DFT results

F at the coincidence interface of Ir(111) with β-Si3N4(0001), one solute atom per 1.60 nm², matched at 25:3 surface cells, rotated by 30°, Si3N4 strained by 3.2% and 3.2% by r2SCAN (remark: not checked against measurements; an idealized interface, with no sites tried inside the Si3N4; may not be fully relaxed; includes a transfer of charge that parted faces wouldn't have) -> solute free-surface segregation energy, Si3N4 fracture surface vs bulk Ir substitutional site (negative if favourable) -6.42 eV
pristine W(110), trimethylaluminium adsorbed on a full inhibitor layer of aniline (bound by aniline → C6H6N* + ½ H2; 2.0 per nm²), less one molecule per cell,, A = 1.48 nm² per cell by r2SCAN+rVV10 (remark: not checked against measurements) -> energy change on adsorption of the intact molecule (negative if bound) -2.20 eV
a shorted capacitor of wurtzite Zn0.67Mg0.33O (0001) between Ta-ended TaN(111) electrodes, 8 cation planes thick, ordered alloy with zigzag chains of the rarer cation, rock-salt TaN strained to fit the film, single domain by r2SCAN+rVV10 (remark: not checked against measurements; an interface reacted; carriers spilled into the film in r2SCAN+rVV10, so barriers and fields reflect a pinned band edge, not the interface) -> zero-field P_z of the mid-film structure (layered hexagonal reference) 81.2 μC/cm², electric displacement D at the film center 80.2 μC/cm²
CN-covered Si-terminated tetragonal WSi2(112), in-plane cell area 1.24 nm² by rev-vdW-DF2 -> Φ(θ = 0.8 nm⁻²) 5.40 eV, Δq_Bader per adsorbate (mean, negative for electron gain) at 0.8 nm⁻² -0.86 e, Φ(θ = 3.2 nm⁻²) 6.81 eV, Δq_Bader per adsorbate (mean, negative for electron gain) at 3.2 nm⁻² -0.91 e
CH3NH2 adsorbed on Ru(10-11) by detailed balance with unit sticking on r2SCAN+rVV10//rev-vdW-DF2 (remark: the same calculation in rev-vdW-DF2 missed its lab check on binding energies) -> log10(k_des/s⁻¹) at 200 °C 0.7, log10(k_des/s⁻¹) at 300 °C 3.3, log10(k_des/s⁻¹) at 400 °C 5.2
an adlayer of NH2 on Pt(111), 1.29 nm² cell by rev-vdW-DF2 -> Φ(θ = 6.2 nm⁻²) 3.24 eV, Δq_Bader per adsorbate (mean, negative for electron gain) at 6.2 nm⁻² -0.22 e, Φ(θ = 9.3 nm⁻²) 3.89 eV, Δq_Bader per adsorbate (mean, negative for electron gain) at 9.3 nm⁻² -0.23 e, Φ(θ = 10.9 nm⁻²) 4.04 eV, Δq_Bader per adsorbate (mean, negative for electron gain) at 10.9 nm⁻² -0.23 e
amorphous oxide with a metal composition of In:Ga:Zn = 1:3:6, Zn atom (bonded to 4 O; 3.77 Å from the defect) at an O vacancy holding one H (charge +1; as H on metal; the missing O was bonded to 1 In, 1 Ga and 2 Zn; nearest metals Ga at 1.9 Å, Zn at 2.0 Å, Zn at 2.4 Å, In at 2.8 Å and Zn at 3.6 Å) by HSE06 on r2SCAN geometries (remark: such values missed their lab check; a learned potential made the glass) -> C_Q (e²qQ/h) of ⁶⁷Zn -16.2 MHz
gaseous BeF2, name: beryllium difluoride by ωB97M-V//ωB97X-D3(BJ) (remark: not checked against measurements; unsure, as CCSD(T) disagrees) -> IP_vert 15.09 eV, AIE 14.76 eV
reaction Ta(N(CH3)2)4(NH2)* → Ta(N(CH3)2)4(NH)* + H* on N-terminated ε-TaN(10-11) by harmonic transition-state theory on RPBE//rev-vdW-DF2 -> log10(k_f/s⁻¹) at 200 °C 7.2, log10(k_f/s⁻¹) at 300 °C 8.2, log10(k_f/s⁻¹) at 400 °C 8.9, lg(k_rev/s⁻¹) at 300 °C, site-normalised, unit coverages -5.2
a-InGaZnO4 (cooling rate 270 K/ps), O atom (bonded to 1 In and 2 Ga; 3.38 Å from the defect) at an O vacancy (charge +2; the missing O was bonded to 3 In and 1 Ga; nearest metals In at 2.2 Å, In at 2.3 Å, Ga at 2.3 Å, In at 2.7 Å and In at 3.4 Å) by LAK on r2SCAN geometries (remark: such values missed their lab check; a learned potential made the glass; the structure isn't a minimum in HSE06) -> NQCC C_Q for ¹⁷O 5.35 MHz
S vacancy near the interface of amorphous HfO2 on monolayer WS2, 1.5 Å into the monolayer WS2 from interface 1, at a site bonded to 3 W, Fermi level at the VBM of monolayer WS2, against orthorhombic S8 by r2SCAN+rVV10 (remark: one site in one model; not checked against measurements) -> E_f (q = 0) 3.26 eV, E_f (q = -1) 4.60 eV, E_f (q = -2) 6.51 eV
hydrolytic cleavage of the silicon–oxygen bond of the SiO2 model compound Si(OSiH3)F2-OSiH3 facilitated by aqueous H3PO4, with 3 extra explicit water molecules and 1 M etchant, via an associative route by r2SCAN-D4/SMD//B3LYP-D4 (remark: this method missed its lab check; in ωB97M-V/SMD it lies below a neighboring minimum, so is no barrier from that side) -> G(TS2) − G(separated reactants) for H transfer at 25 °C 31.8 kJ mol⁻¹, free energy of the H-transfer transition state TS3 relative to the isolated reactants at 25 °C 34.2 kJ mol⁻¹, ΔG(isolated reactants → Si–O cleavage TS4) at 25 °C 50.3 kJ mol⁻¹
non-crystalline In-Ga oxide of metal composition In:Ga = 1:1, Ga atom (bonded to 6 O; 3.30 Å from the defect) at an O vacancy holding two H (charge +2; as one H on metal and a hydroxyl; the missing O was bonded to 1 In and 2 Ga; nearest metals Ga at 1.6 Å, In at 2.1 Å, Ga at 2.7 Å, Ga at 3.0 Å and In at 3.2 Å) by LAK on r2SCAN geometries (remark: such values missed their lab check; a learned potential made the glass) -> quadrupole interaction constant C_Q of the ⁷¹Ga nucleus -13.8 MHz
HF attack on Si(OH)3-OB(OH)3⁻, a cluster representing borosilicate glass, with Si–O bond breaking in aqueous medium, with 3 extra explicit water molecules and 1 M etchant, via an associative route by ωB97M-V/SMD//B3LYP-D4 (remark: this method missed its lab check) -> Gibbs free energy barrier at 25 °C (largest rise from the reactants or any preceding minimum) 59.9 kJ mol⁻¹, decadic logarithm of the Eyring–Polanyi rate per bond in s⁻¹ at 25 °C with etchant at 1 mol dm⁻³ 2.3, decimal logarithm of the second-order Eyring rate coefficient per bond in dm³ mol⁻¹ s⁻¹ at 25 °C and infinite dilution 2.7
self-supporting (011)-cut sheet of orthorhombic HfO2 (polar space group Pmn2_1, No. 31) made up of 5 layers of cations, indexed on a 3.4 × 5.1 × 3.8 Å cell, 1×2 cell, with 1 × (O²⁻ added on the positive face and O²⁻ taken off on the negative face) per 87 Å² cell by PBEsol on r2SCAN+rVV10 geometries (remark: not checked against measurements; includes the effect of the field from its faces' net charge; it may have no barrier to the lower form; only metastable) -> surface excess energy per unit area relative to the parent crystal, averaged over both sides 1.240 J m-2, energy difference E − E_m (m: bulk monoclinic P21/c phase) 451.3 meV per cation
the gas-phase dissociation Mo(CO)4(CNMe) → Mo(CO)4 + CNMe, CNMe: methyl isocyanide by B2GP-PLYP-D3(BJ)//ωB97X-D3(BJ) (remark: not checked against measurements) -> BDE(0 K) 1.93 eV
β-Si3N4(0001) with 6.0 OH and 6.0 NH per nm², 1.50 nm² cell by r2SCAN+rVV10 (remark: one edge is a state of the slab's back; the slab has a lower form) -> slab highest occupied molecular orbital (HOMO) energy, E − E_vac -6.61 eV, slab CBM vs. vacuum -1.92 eV
amorphous In-Ga oxide (In:Ga = 3:1), O atom (bonded to 2 In and 1 Ga; to 3 In and 1 Ga without the defect; 2.42 Å from the defect) at an O vacancy holding one H (charge +1; as H on metal; the missing O was bonded to 4 In; nearest metals In at 2.1 Å, In at 2.2 Å, In at 2.3 Å, In at 3.0 Å and Ga at 3.3 Å) by LAK on r2SCAN geometries (remark: such values missed their lab check; a learned potential made the glass) -> NQCC C_Q for ¹⁷O 3.91 MHz
(101)-oriented α-cristobalite SiO2 with a single-silanol surface concentration of 4.9 × 10¹⁴ cm⁻², C atom (in C8H19MoN2O; bonded to 3 H and C; one of 6 alike) of the adsorbed product of the step O-Mo(NtBu)2(NMe2)* + H2O → O-Mo(NtBu)2(OH)* + HNMe2 (earlier: Mo(NtBu)2(NMe2)2 binds at O-H and loses NMe2 as HNMe2), areal coverage of 0.61 per square nanometer by PBEsol ΔSCF on r2SCAN+rVV10 geometries (remark: its lab check passed, but had no case like this; the product may have lower forms) -> carbon 1s ionisation energy referred to the adsorbate-free surface's vacuum level after calibration against a single measured line 290.11 eV
rutile GeO2 in P42/mnm, Al on Ge's site, charge 0, spin 1/2, about Cs symmetry, nucleus: Ge with 6 O at 1.83 to 2.02 Å, 2.02 Å from the atom with the most spin by HSE06 -> C_Q(⁷³Ge) -21.7 MHz, electric field gradient asymmetry parameter 0.86, local spin population from Voronoi analysis -0.008 electrons, l = 0 projected spin population in the atom's PAW sphere -0.002 electrons, atomic p spin population ρ_p (PAW sphere) -0.006 electrons, d-projected spin magnetization within the atom's PAW sphere -0.002 electrons
NiLaSi in I41md, No. 109, r²SCAN geometry by HSE06 + Boltzmann transport with a constant relaxation time (remark: the same calculation in r2SCAN missed its lab check on Hall coefficients for a constant mean free path; a component's sign depends on the scattering that is assumed) -> ordinary Hall coefficient for B ∥ a and ω_cτ ≪ 1 at 295 K (R_H < 0 for electrons) 4.90 ×10⁻¹⁰ m³/C, ordinary Hall coefficient R_0 in the low-field limit (T = 295 K, H ∥ c, negative for electrons) 0.784 ×10⁻¹⁰ m³/C, ordinary R_H at 295 K (low-field limit, directional average, negative if electron-like) 3.53 ×10⁻¹⁰ m³/C
clean copper (111) surface, ordered monolayer of the amine C18H39N (R-NH2 → RNH2*, R = octadecyl), molecules packed at 3.64 per nm², 1 to a cell by rev-vdW-DF2 (remark: this kind of calculation missed its lab check; such tilts were far too large) -> polar angle of the tail axis measured from the substrate normal 53 degrees
the aqueous cleavage of the Ge-O bond of GeCl2(OH)-OGeH3 (a cluster model of GeO2) by HF with H3O⁺, 3 further explicit waters, etchant at 1 mol/L, its parts already together, associative path by r2SCAN-D4/SMD//B3LYP-D4 (remark: this method missed its lab check) -> free energy of the pre-reaction complex with respect to the isolated reactants at 25 °C 25.1 kJ mol⁻¹, free energy of TS1 (Ge–F formation with H transfer) relative to the isolated reactants at 25 °C 39.9 kJ mol⁻¹, Gibbs free energy of the first intermediate (adduct) relative to the separated reactants at 25 °C 24.4 kJ mol⁻¹, Gibbs free energy of the second intermediate (adduct) relative to the separated reactants at 25 °C 15.7 kJ mol⁻¹, ΔG of the product complex vs. separated reactants (25 °C) 20.9 kJ mol⁻¹
wurtzite ZnO in P63mc, No. 186, N–F complex (NO–FO), charge 0, Cs symmetry, local vibrational mode: the highest of 4, mainly a stretch of Zn-N by PBEsol at r2SCAN's lattice (remark: its lab check passed, but had no case like this) -> harmonic vibrational frequency (72-site supercell, single k-point) 671 1/cm
3C-SiC in F-43m, No. 216, C-site H (HC), neutral charge state, spin S = 1/2, off-site relaxation of hydrogen, concentration 1x10^20 cm^-3 by r2SCAN + T-matrix and Boltzmann transport (remark: this method missed its lab check; leaves out scattering by the defect's spin or reorientation) -> defect contribution to the mean phonon scattering rate at 2 THz 0.88 ns⁻¹, defect contribution to the mean phonon scattering rate at 3 THz 6.4 ns⁻¹, defect contribution to the mean phonon scattering rate at 4 THz 48 ns⁻¹, defect contribution to the mean phonon scattering rate at 6 THz 240 ns⁻¹, defect contribution to the mean phonon scattering rate at 8 THz 180 ns⁻¹, defect contribution to the mean phonon scattering rate at 12 THz 120 ns⁻¹
gaseous GeH(OMe)3, name: trimethoxygermane by ωB97M-V//ωB97X-D3(BJ) (remark: the ion is at best metastable) -> Ge 4p character of the excess-electron orbital in the relaxed anion 38 %, O 2p character of the excess-electron orbital in the relaxed anion 30 %, Ge 4s character of the excess-electron orbital in the relaxed anion 20 %, H 1s character of the excess-electron orbital in the relaxed anion 4 %, RMS orbital radius of the additional electron in the relaxed negative ion 1.9 angstrom
ZrO2 in P42/nmc, No. 137, Zr-site Mn (MnZr) by DD-RSH-CAM (remark: this method missed its lab check) -> q_max (stable charge states) 2 e, lower end of the stable charge-state range -3 e
gas-phase dissociative ionization e⁻ + HfCl2(NEtMe) → HfCl(NEtMe) + Cl⁺ + 2 e⁻ by B2GP-PLYP-D3(BJ)//ωB97X-D3(BJ) (remark: not checked against measurements; the spin-orbit correction may lower a closed shell slightly too much) -> thermochemical threshold at 0 K 18.07 eV
zinc-blende Si0.5Ge0.5, F–P complex (F_i–P_Ge), ordered alloy, lowest-energy configuration for each charge state by DD-r2SCAN (remark: not checked against measurements) -> relaxation volume of the defect with charge 0 2.8 Å3, biaxial strain coefficient of the formation energy, (001) plane, tensile strain positive, charge state q = 0 -20 meV/%, dE_f/dε for uniaxial stress ∥ [110] (ε > 0 in tension, q = 0, min. over orientations) -10 meV/%, strain sensitivity of the defect formation energy under [110] uniaxial tensile stress, signed maximum over orientations (q = 0) -9 meV/%
gaseous Hf(MeCp)Me⁺, doublet, cation of: methyl(methylcyclopentadienyl)hafnium by ωB97X-D3(BJ) -> Hirshfeld partial charge on hafnium 0.85 e, net charge on the methylcyclopentadienyl ligand from Hirshfeld population analysis 0.25 e, Hirshfeld charge on the CH₃ ligand -0.10 e, Hirshfeld ρ_s(Hf) 0.87, Hirshfeld ρ_spin(MeCp) 0.12, sum of Hirshfeld atomic spin populations over the methyl ligand 0.02
(111)-oriented silicon with its outermost atoms capped 1:1 by OH, Mo atom (in ClMoO2; bonded to 2 O and Cl, and to O of the surface) of the adsorbed product of the step O-H* + MoO2Cl2 → O-MoO2Cl* + HCl, areal coverage of 0.87 per square nanometer by PBEsol ΔSCF on r2SCAN+rVV10 geometries (remark: its lab check passed, but had no case like this; an idealized termination; its calibration, in a metal, may not carry over; the product may have lower forms; less sure, as electrons probably drifted into a level that the hole pulls down; functionals disagree widely; less sure for a transition metal in a compound) -> molybdenum 3d5/2 ionisation energy referred to the adsorbate-free surface's vacuum level after calibration against a single measured line 235.53 eV
hydroxylated β-Ga2O3(010) surface (initially 5.8 terminal OH nm⁻² and 5.8 bridging OH nm⁻²) at an adsorbed HCl coverage of 4.4 nm⁻², surface area of 1.37 nm² per cell by r2SCAN+rVV10 -> mean net atomic charge (Bader) before modification, surface O that gains 1 added H neighbors -1.26 e, mean net atomic charge (Bader) after modification, surface O with 1 added H neighbors -1.26 e